DFT results

Compound, System, Functional, Remark, Result
CH3C(CH2)O* + O* → CH2C(CH2)O* + OH* on Ru(10-15), -, harmonic transition-state theory on rev-vdW-DF2, "this method missed its lab check on barriers; the barrier may be too low, as DFT didn't follow the whole path", "log10 k_fwd (s⁻¹ per site, unit coverages) at 200 °C -0.9; log10 k_fwd (s⁻¹ per site, unit coverages) at 300 °C 1.4; log10 k_fwd (s⁻¹ per site, unit coverages) at 400 °C 3.0; log10 of the reverse rate constant in s⁻¹ at 300 °C, per site at unit coverages 2.5"
the reaction SiH2* → SiH* + H* on Si-terminated TiSi(210) (axes b < c < a), -, harmonic transition-state theory on optB88-vdW//rev-vdW-DF2, the same calculation in rev-vdW-DF2 missed its lab check on barriers, "log10 of the forward rate coefficient in s⁻¹ at 200 °C 7.3; log10 of the forward rate coefficient in s⁻¹ at 300 °C 8.4; log10 of the forward rate coefficient in s⁻¹ at 400 °C 9.2; log10 of the reverse rate constant in s⁻¹ at 300 °C, per site at unit coverages 10.3"
step WO2Cl2* + H* → WO2Cl* + HCl* on the Si-terminated (112) facet of the tetragonal phase of WSi2, -, harmonic transition-state theory on RPBE//rev-vdW-DF2, -, "log10 k_fwd (s⁻¹ per site, unit coverages) at 200 °C -6.3; log10 k_fwd (s⁻¹ per site, unit coverages) at 300 °C -2.9; log10 k_fwd (s⁻¹ per site, unit coverages) at 400 °C -0.5; log10 of the reverse rate constant in s⁻¹ at 300 °C, per site at unit coverages 1.9"
CH3NHCH* dissociation to CH3NHC* + H* at the (0001) surface of cobalt, -, harmonic transition-state theory on rev-vdW-DF2, this method missed its lab check on barriers, "log10 of the forward rate coefficient in s⁻¹ at 200 °C 13.0; log10 of the forward rate coefficient in s⁻¹ at 300 °C 13.1; log10 of the forward rate coefficient in s⁻¹ at 400 °C 13.1; log10 of the reverse rate constant in s⁻¹ at 300 °C, per site at unit coverages 6.1"
reaction Al(iPr-amd)(CH3)2* → Al(iPr-amd)(CH3)* + CH3* on Al-terminated θ-CuAl2(001), "iPr-amd: N,N'-diisopropylacetamidinate", harmonic transition-state theory on r2SCAN+rVV10//rev-vdW-DF2, "the same calculation in rev-vdW-DF2 missed its lab check on barriers; the barrier may be too low, as DFT didn't follow the whole path", "log10 of the forward rate coefficient in s⁻¹ at 200 °C 9.3; log10 of the forward rate coefficient in s⁻¹ at 300 °C 10.2; log10 of the forward rate coefficient in s⁻¹ at 400 °C 10.7; log10 of the reverse rate constant in s⁻¹ at 300 °C, per site at unit coverages 5.6; log10 of the fraction of gas-phase collisions with the surface that lead to reaction at 300 °C -2.2"
Ni(CH2CHCH2)(a) → Ni(CH2CHCH)(a) + H(a) on the Si-terminated (111) face of NiSi2, -, harmonic transition-state theory on optB88-vdW//rev-vdW-DF2, "the same calculation in rev-vdW-DF2 missed its lab check on barriers; the barrier may be too low, as DFT didn't follow the whole path", "log10 of the forward rate coefficient in s⁻¹ at 200 °C -5.8; log10 of the forward rate coefficient in s⁻¹ at 300 °C -2.5; log10 of the forward rate coefficient in s⁻¹ at 400 °C -0.2; log10 of the reverse rate constant in s⁻¹ at 300 °C, per site at unit coverages 4.6"
CH3NC* → CH3* + CN* on the Mo/N-terminated β-Mo2N(001) surface, -, harmonic transition-state theory on r2SCAN+rVV10//rev-vdW-DF2, the same calculation in rev-vdW-DF2 missed its lab check on barriers, "log10 of the forward rate coefficient in s⁻¹ at 200 °C -0.1; log10 of the forward rate coefficient in s⁻¹ at 300 °C 2.2; log10 of the forward rate coefficient in s⁻¹ at 400 °C 3.9; log10 of the reverse rate constant in s⁻¹ at 300 °C, per site at unit coverages -2.6"
loss of one CH3CH(CH2)CH3 ligand from Ta(CH3CH(CH2)CH3)Cl4* to form TaCl4* and CH3CH(CH2)CH3* on aluminum-terminated Al3Ta(110), -, harmonic transition-state theory on RPBE//rev-vdW-DF2, -, log10 of the forward rate coefficient in s⁻¹ at 200 °C 5.5; log10 of the forward rate coefficient in s⁻¹ at 300 °C 6.8; log10 of the forward rate coefficient in s⁻¹ at 400 °C 7.7